First-principles data

a learned potential, harmonic, on a structure that the potential relaxed and DFT didn't gives Sc3RuC4 (Immm) a MLIP-predicted lowest ω_opt(Γ) (< 0 if imaginary) of 201 cm^-1, a highest zone-centre mode wavenumber from an ML force field neglecting LO/TO splitting of 1113 cm^-1, a lowest phonon frequency at cell-doubling wavevectors from a machine-learning potential (negative if imaginary) of 17 cm^-1, a wavenumber of the largest imaginary mode from a machine-learned force field (written as negative, 0 if absent) of 0 cm^-1, an upper limit of the phonon spectrum predicted by an ML potential of 1113 cm^-1 and an average phonon frequency from a machine-learning interatomic potential of 418 cm^-1.